Calculated properties

When a H substitutional on P (HP) in zinc blende boron monophosphide (charge state -1, 1 unpaired electron, off-center H) is calculated with hybrid DFT (HSE06) (remark: from a small supercell, whose images affect the defect strongly), the interatomic distance between H and the closest of the boron atoms neighboring it or its unrelaxed position is 1.19 Å, the longitudinal spring constant between hydrogen and its nearest boron atom among the neighbors of its relaxed and initial positions is 21.0 eV/Å², the hydrogen–boron separation (2nd–3rd closest B atoms neighbouring H or its initial position) is 2.52 Å, the k_stretch(H–B) for the 2nd–3rd nearest B neighbouring H or its starting site is -0.1 eV/Å², the interatomic distance between H and the closest of the phosphorus atoms neighboring it or its unrelaxed position is 2.54 Å and the longitudinal spring constant between hydrogen and its nearest phosphorus atom among the neighbors of its relaxed and initial positions is 1.2 eV/Å².